DFT results

formula	symmetry	system	functional	result
hcp Cu	P63/mmc	started as hcp	rev-vdW-DF2	density of states within about 0.2 eV of the Fermi level 0.336 states/eV per atom; mean Fermi velocity 9.548 10⁵ m/s
Ca2Br3Cl	Pm, #6	+2.4% [001] uniaxial strain, lateral dimensions fixed	GGA-PBEsol	calculated smallest direct gap 4.461 eV
AlSb	-	freestanding sheet	r²SCAN	calculated band gap 0.00 eV
Na2TaNbO6	R3	+1.5% biaxial strain in the (0001) plane	PBE0@PBE	calculated band gap 6.86 eV
HfTiSiGe	Pm, #6	-	TPSS	calculated band gap 0.00 eV
Y6InAlN8	C2/m, #12	-	GGA-PBEsol	volume 13.3 Å³/atom
SrCdSi3	I4mm	-	PET-MAD-S 1.6 (machine-learned potential)	formation energy -0.06 eV/atom
Nb2Ru3Ag	R-3m, #166	-	GGA-PBE	density 10.24 g/cm³; mean distance to the nearest neighbour 2.716 Å; lattice constant a 5.161 Å; lattice constant c 12.59 Å; mean distance from the Ru site to its 12 nearest neighbours 2.800 Å